Computed values

the intermediate in the aqueous cleavage of the Al-As bond of AlCl2(H2O)-AsH2 (a cluster model of AlAs) by water, 3 further explicit waters, in pure water, hydrolysis; at this point: with the bond whole and no new group other than water on the metal by ωB97M-V/SMD//B3LYP-D4 => Wiberg bond order between the central Al and the leaving As 0.32, intrinsic atomic orbital partial charge on the central aluminum atom 1.13 e, leaving-arsenic IAO charge 0.23 e